DFT results

## Sr2CaSbBr2Cl (P4/mmm)
HISS results
lowest zone-center optical phonon frequency (negative if imaginary): 36.49 cm^-1

## ordered Sn₁.₅Si₁.₅N₄ (R3̄m)
PBEsol results
lowest zone-center optical phonon frequency (negative if imaginary): 164.1 cm^-1
orientationally averaged electronic relative permittivity εr,∞: 6.993
n_avg (long-wavelength limit, mean over directions): 2.644

## HfSH₂ (Pmn2₁)
MACE-MPA-0 (machine-learned potential) results
lowest zone-center optical phonon frequency (negative if imaginary): 82.41 cm^-1

## Li₄AgI₅ (R3m)
vdW-DF-C09 results
lowest zone-center optical phonon frequency (negative if imaginary): 14.10 cm^-1